Computed values

Cu2HfP2 [P-3m1], (0001) surface, 6.1 Å film by PBEsol -> nearest-neighbor distance averaged over all atoms 2.295 angstrom, film thickness (nucleus to nucleus) 3.743 angstrom, min. internuclear distance 2.196 angstrom
rocksalt BaTe [Fm-3m], (110) surface, film thickness 4.9 Å by PBEsol -> nearest-neighbor distance averaged over all atoms 3.283 angstrom, film thickness (nucleus to nucleus) 2.408 angstrom, min. internuclear distance 3.283 angstrom
Co<sub>6</sub>Pd [C2/m], (100) surface, film thickness 7.8 Å by PBEsol -> nearest-neighbor distance averaged over all atoms 2.355 angstrom, film thickness (nucleus to nucleus) 7.169 angstrom, min. internuclear distance 2.265 angstrom
CuZr<sub>2</sub> [C2/m], (110) surface, film thickness 9.0 Å by PBEsol -> nearest-neighbor distance averaged over all atoms 2.618 angstrom, film thickness (nucleus to nucleus) 8.019 angstrom, min. internuclear distance 2.457 angstrom
Li<sub>3</sub>Au [Fm-3m], (110) surface, film thickness 13.2 Å by PBEsol -> nearest-neighbor distance averaged over all atoms 2.674 angstrom, film thickness (nucleus to nucleus) 11.76 angstrom, min. internuclear distance 2.629 angstrom
CsCl-type RuAl, (110) surface, film thickness 6.3 Å by PBEsol -> nearest-neighbor distance averaged over all atoms 2.556 angstrom, film thickness (nucleus to nucleus) 4.173 angstrom, min. internuclear distance 2.550 angstrom
PbGeO<sub>3</sub> [C2/m], (001) surface, film thickness 20.1 Å by PBEsol -> nearest-neighbor distance averaged over all atoms 1.947 angstrom, film thickness (nucleus to nucleus) 17.82 angstrom, min. internuclear distance 1.827 angstrom
HfCuGe [I4/mmm], (001) surface, film thickness 6.7 Å by PBEsol -> nearest-neighbor distance averaged over all atoms 2.646 angstrom, film thickness (nucleus to nucleus) 4.162 angstrom, min. internuclear distance 2.645 angstrom
θ-TaN [P-6m2], (11-20) surface, 8.8 Å film by PBEsol -> nearest-neighbor distance averaged over all atoms 2.145 angstrom, film thickness (nucleus to nucleus) 7.141 angstrom, min. internuclear distance 2.049 angstrom
CoFe [Cmmm], (010) surface, 4.0 Å film by PBEsol -> nearest-neighbor distance averaged over all atoms 2.355 angstrom, film thickness (nucleus to nucleus) 2.034 angstrom, min. internuclear distance 2.296 angstrom
ordered NiGe<sub>0.5</sub>Si<sub>0.5</sub> [Pmm2], (110) surface, film thickness 6.9 Å by PBE -> nearest-neighbor distance averaged over all atoms 2.357 angstrom, film thickness (nucleus to nucleus) 4.833 angstrom, min. internuclear distance 2.304 angstrom
AlGaPBr, sheet by PBEsol -> nearest-neighbor distance averaged over all atoms 2.457 angstrom, z<sub>max</sub> − z<sub>min</sub> of the atomic positions 8.832 angstrom, lattice constant a 3.600 angstrom, b-axis length 4.913 angstrom, average distance between Al and its 4 nearest neighbours 2.404 angstrom, average distance between Ga and its 4 nearest neighbours 2.596 angstrom
Rb2CdCl4 [I4/mmm], (100) surface, 13.0 Å film by PBEsol -> nearest-neighbor distance averaged over all atoms 2.753 angstrom, film thickness (nucleus to nucleus) 10.81 angstrom, min. internuclear distance 2.512 angstrom
ReSSe [P-3m1], free-standing 2D crystal, 3 layers thick by PBE+D3(BJ) -> nearest-neighbor distance averaged over all atoms 2.437 angstrom, z<sub>max</sub> − z<sub>min</sub> of the atomic positions 15.99 angstrom, average interlayer distance d 6.304 angstrom
half-Heusler MgCuBi, (110) surface, film thickness 9.0 Å by PBEsol -> nearest-neighbor distance averaged over all atoms 2.671 angstrom, film thickness (nucleus to nucleus) 6.935 angstrom, min. internuclear distance 2.559 angstrom
ordered Ga<sub>0.5</sub>Al<sub>0.5</sub>N [Pmc2<sub>1</sub>], (010) surface, film thickness 5.4 Å by PBEsol -> nearest-neighbor distance averaged over all atoms 1.834 angstrom, film thickness (nucleus to nucleus) 3.506 angstrom, min. internuclear distance 1.818 angstrom
BiSbGa<sub>2</sub>Te<sub>6</sub> [Pm], free-standing 2D crystal, 1-layer-thick film by PBE+D3(BJ) -> nearest-neighbor distance averaged over all atoms 2.700 angstrom, z<sub>max</sub> − z<sub>min</sub> of the atomic positions 8.356 angstrom, lattice constant a 4.240 angstrom, b-axis length 6.928 angstrom
MoCoSi [Pnma], (100) surface, 9.1 Å film by PBE -> nearest-neighbor distance averaged over all atoms 2.347 angstrom, film thickness (nucleus to nucleus) 8.724 angstrom, min. internuclear distance 2.222 angstrom
Co<sub>2</sub>NiSi<sub>6</sub> [Immm], (100) surface, film thickness 5.7 Å by PBE -> nearest-neighbor distance averaged over all atoms 2.313 angstrom, film thickness (nucleus to nucleus) 3.827 angstrom, min. internuclear distance 2.301 angstrom
TaIrSi<sub>2</sub> [Pmn2<sub>1</sub>], (100) surface, film thickness 6.2 Å by PBE -> nearest-neighbor distance averaged over all atoms 2.461 angstrom, film thickness (nucleus to nucleus) 4.453 angstrom, min. internuclear distance 2.347 angstrom
PtPdSi<sub>2</sub> [Pmc2<sub>1</sub>], (010) surface, film thickness 6.1 Å by PBE -> nearest-neighbor distance averaged over all atoms 2.393 angstrom, film thickness (nucleus to nucleus) 4.781 angstrom, min. internuclear distance 2.362 angstrom
ordered W<sub>0.5</sub>Mo<sub>0.5</sub>Si [P-3m1], (10-10) surface, film thickness 10.7 Å by PBEsol -> nearest-neighbor distance averaged over all atoms 2.467 angstrom, film thickness (nucleus to nucleus) 9.741 angstrom, min. internuclear distance 2.439 angstrom
ordered PtGe<sub>0.5</sub>Si<sub>0.5</sub> [Pmc2<sub>1</sub>], (010) surface, film thickness 6.1 Å by PBE -> nearest-neighbor distance averaged over all atoms 2.383 angstrom, film thickness (nucleus to nucleus) 4.543 angstrom, min. internuclear distance 2.330 angstrom
Sn2CdSeTe2 [P21/m], (010) surface, 4.4 Å film by PBE -> nearest-neighbor distance averaged over all atoms 2.823 angstrom, film thickness (nucleus to nucleus) 2.718 angstrom, min. internuclear distance 2.714 angstrom